DFT results

an adlayer of CO on Al/Rh-terminated RhAl(110), 1.01 nm² cell
functional: rev-vdW-DF2
remark: not checked against measurements; a forced packing, past saturation
average binding energy per adsorbate at 12.9 per nm², with negative meaning bound: -0.98 eV
average binding energy per adsorbate at 13.8 per nm², with negative meaning bound: -0.85 eV
average binding energy per adsorbate at 15.8 per nm², with negative meaning bound: -0.63 eV

layer of adsorbed PF3 on silicon-terminated Mo5Si3 (110), surface cell area 1.01 nm²
functional: optB88-vdW//rev-vdW-DF2
remark: not checked against measurements; at best metastable in rev-vdW-DF2; a forced packing, past saturation
average binding energy per adsorbate at 6.0 per nm², with negative meaning bound: -0.39 eV

an adlayer of AlF on Al/Co-terminated CoAl(110), 0.91 nm² cell
functional: optB88-vdW//rev-vdW-DF2
remark: not checked against measurements
average binding energy per adsorbate at 13.2 per nm², with negative meaning bound: -2.28 eV

layer of adsorbed NO on aluminum-terminated Al3Ta (110), surface cell area 1.4 nm²
functional: optB88-vdW//rev-vdW-DF2
remark: not checked against measurements
average binding energy per adsorbate at 0.7 per nm², with negative meaning bound: -2.66 eV

adlayer of tmeda on Co/Si-terminated CoSi2(110), 1.62 nm² cell, tmeda: tetramethylethylenediamine
functional: r²SCAN+rVV10//rev-vdW-DF2
remark: not checked against measurements
average binding energy per adsorbate at 0.6 per nm², with negative meaning bound: -1.71 eV
average binding energy per adsorbate at 1.2 per nm², with negative meaning bound: -1.57 eV
average binding energy per adsorbate at 1.9 per nm², with negative meaning bound: -1.27 eV
average binding energy per adsorbate at 2.5 per nm², with negative meaning bound: -1.13 eV

an adlayer of cod on Ru(0001), 1.59 nm² cell, cod: 1,5-cyclooctadiene
functional: RPBE//rev-vdW-DF2
remark: not checked against measurements; a forced packing, past saturation
average binding energy per adsorbate at 3.8 per nm², with negative meaning bound: 1.02 eV
average binding energy per adsorbate at 4.4 per nm², with negative meaning bound: 2.15 eV

NO-covered Pt(111), surface cell area 1.29 nm²
functional: RPBE//rev-vdW-DF2
average binding energy per adsorbate at 12.4 per nm², with negative meaning bound: -0.68 eV

adlayer of vtms on Al-terminated θ-CuAl2(001), 1.46 nm² cell, vtms: vinyltrimethylsilane, SiC5H12
functional: r²SCAN+rVV10//rev-vdW-DF2
remark: not checked against measurements; a forced packing, past saturation
average binding energy per adsorbate at 4.8 per nm², with negative meaning bound: 0.34 eV

adlayer of iPr-dad on Ni(111), 1.32 nm² cell, iPr-dad: 1,4-diisopropyl-1,4-diazabutadiene
functional: rev-vdW-DF2
remark: not checked against measurements
average binding energy per adsorbate at 0.8 per nm², with negative meaning bound: -2.68 eV
average binding energy per adsorbate at 1.5 per nm², with negative meaning bound: -2.47 eV
average binding energy per adsorbate at 2.3 per nm², with negative meaning bound: -1.81 eV

CH3 adsorbed on Ru/Si-terminated CsCl-type RuSi(110), surface cell area 0.97 nm²
functional: rev-vdW-DF2
remark: not checked against measurements; the surface itself rearranges; at best metastable in rev-vdW-DF2; a forced packing, past saturation
average binding energy per adsorbate at 13.4 per nm², with negative meaning bound: -0.97 eV

adsorbed CO on the Si-terminated (112) surface of tetragonal MoSi2, surface cell area 1.24 nm²
functional: rev-vdW-DF2
remark: not checked against measurements; the surface itself rearranges; lies above a mixture of thinner and denser layers in rev-vdW-DF2
average binding energy per adsorbate at 3.2 per nm², with negative meaning bound: -0.64 eV
average binding energy per adsorbate at 4.8 per nm², with negative meaning bound: -0.68 eV

an adlayer of C6H6 on Si/Ti-terminated C54-TiSi2(131) (axes a < b < c), 1.84 nm² cell
functional: r²SCAN+rVV10//rev-vdW-DF2
remark: not checked against measurements
average binding energy per adsorbate at 0.5 per nm², with negative meaning bound: -1.48 eV
average binding energy per adsorbate at 1.1 per nm², with negative meaning bound: -1.45 eV
average binding energy per adsorbate at 1.6 per nm², with negative meaning bound: -1.25 eV
average binding energy per adsorbate at 2.2 per nm², with negative meaning bound: -1.12 eV
average binding energy per adsorbate at 2.7 per nm², with negative meaning bound: -1.04 eV

layer of adsorbed C6H6 on aluminum-terminated Al3Ti (110), surface cell area 1.87 nm²
functional: r²SCAN+rVV10//rev-vdW-DF2
remark: not checked against measurements; at best metastable in rev-vdW-DF2; a forced packing, past saturation; lies above a mixture of thinner and denser layers in rev-vdW-DF2
average binding energy per adsorbate at 3.7 per nm², with negative meaning bound: 0.84 eV

CH3 adsorbed on N/Ti-terminated TiN(100), surface cell area 1.07 nm²
functional: r²SCAN+rVV10//rev-vdW-DF2
remark: not checked against measurements
average binding energy per adsorbate at 9.3 per nm², with negative meaning bound: -1.47 eV
average binding energy per adsorbate at 10.2 per nm², with negative meaning bound: -1.30 eV

PF3 adsorbed on Al/Ir-terminated IrAl(110), surface cell area 1.02 nm²
functional: r²SCAN+rVV10//rev-vdW-DF2
remark: not checked against measurements
average binding energy per adsorbate at 1.0 per nm², with negative meaning bound: -2.46 eV
average binding energy per adsorbate at 2.0 per nm², with negative meaning bound: -2.50 eV
average binding energy per adsorbate at 2.9 per nm², with negative meaning bound: -2.44 eV
average binding energy per adsorbate at 3.9 per nm², with negative meaning bound: -2.42 eV
average binding energy per adsorbate at 4.9 per nm², with negative meaning bound: -2.23 eV
average binding energy per adsorbate at 5.9 per nm², with negative meaning bound: -2.00 eV

CH3 adsorbed on Al/Sc-terminated Al3Sc(111), surface cell area 1.16 nm²
functional: rev-vdW-DF2
remark: not checked against measurements
average binding energy per adsorbate at 0.9 per nm², with negative meaning bound: -2.17 eV
average binding energy per adsorbate at 3.4 per nm², with negative meaning bound: -2.19 eV
average binding energy per adsorbate at 5.2 per nm², with negative meaning bound: -2.11 eV
average binding energy per adsorbate at 6.9 per nm², with negative meaning bound: -2.06 eV
average binding energy per adsorbate at 8.6 per nm², with negative meaning bound: -1.95 eV
average binding energy per adsorbate at 10.3 per nm², with negative meaning bound: -1.88 eV

an adlayer of PhEt on Mo(111), 1.55 nm² cell, PhEt: ethylbenzene
functional: rev-vdW-DF2
remark: not checked against measurements; lies above a mixture of thinner and denser layers in rev-vdW-DF2
average binding energy per adsorbate at 1.3 per nm², with negative meaning bound: -2.08 eV

PF3-covered Rh(211), surface cell area 1.07 nm²
functional: RPBE//rev-vdW-DF2
average binding energy per adsorbate at 0.9 per nm², with negative meaning bound: -1.37 eV
average binding energy per adsorbate at 1.9 per nm², with negative meaning bound: -1.35 eV
average binding energy per adsorbate at 2.8 per nm², with negative meaning bound: -1.34 eV
average binding energy per adsorbate at 3.7 per nm², with negative meaning bound: -1.22 eV
average binding energy per adsorbate at 4.7 per nm², with negative meaning bound: -1.07 eV
average binding energy per adsorbate at 5.6 per nm², with negative meaning bound: -0.81 eV

adlayer of tmeda on Co(0001), 1.33 nm² cell, tmeda: tetramethylethylenediamine
functional: optB88-vdW//rev-vdW-DF2
remark: not checked against measurements
average binding energy per adsorbate at 0.8 per nm², with negative meaning bound: -1.64 eV
average binding energy per adsorbate at 1.5 per nm², with negative meaning bound: -1.48 eV
average binding energy per adsorbate at 2.3 per nm², with negative meaning bound: -1.29 eV
average binding energy per adsorbate at 3.0 per nm², with negative meaning bound: -1.15 eV

adsorption layer of CH3 on the molybdenum/nitrogen-terminated (001) facet of beta-phase Mo2N, surface cell area 1.08 nm²
functional: r²SCAN+rVV10//rev-vdW-DF2
remark: not checked against measurements; the surface itself rearranges
average binding energy per adsorbate at 13.0 per nm², with negative meaning bound: -1.17 eV

1,3-cyclohexadiene on Ir(111), 1.61 nm² cell, chd: 1,3-cyclohexadiene
functional: optB88-vdW//rev-vdW-DF2
remark: not checked against measurements; at best metastable in rev-vdW-DF2; a forced packing, past saturation
average binding energy per adsorbate at 4.3 per nm², with negative meaning bound: -0.89 eV
average binding energy per adsorbate at 5.6 per nm², with negative meaning bound: 0.35 eV

NO adsorbate layer on Si-terminated IrSi(011), indexed with b < a < c, surface cell area 1.57 nm²
functional: rev-vdW-DF2
remark: not checked against measurements; the surface itself rearranges; lies above a mixture of thinner and denser layers in rev-vdW-DF2
average binding energy per adsorbate at 8.9 per nm², with negative meaning bound: -1.40 eV
average binding energy per adsorbate at 9.5 per nm², with negative meaning bound: -1.34 eV

an adlayer of NO on Al-terminated RuAl(100), 1.07 nm² cell
functional: RPBE//rev-vdW-DF2
remark: not checked against measurements; at best metastable in rev-vdW-DF2
average binding energy per adsorbate at 3.7 per nm², with negative meaning bound: -2.39 eV
average binding energy per adsorbate at 7.4 per nm², with negative meaning bound: -2.16 eV
average binding energy per adsorbate at 8.4 per nm², with negative meaning bound: -2.11 eV

adlayer of tmeda on Ni/Si-terminated NiSi(111), 1.54 nm² cell, tmeda: tetramethylethylenediamine
functional: r²SCAN+rVV10//rev-vdW-DF2
remark: not checked against measurements
average binding energy per adsorbate at 0.6 per nm², with negative meaning bound: -2.07 eV
average binding energy per adsorbate at 1.3 per nm², with negative meaning bound: -1.80 eV
average binding energy per adsorbate at 1.9 per nm², with negative meaning bound: -1.53 eV
average binding energy per adsorbate at 2.6 per nm², with negative meaning bound: -1.43 eV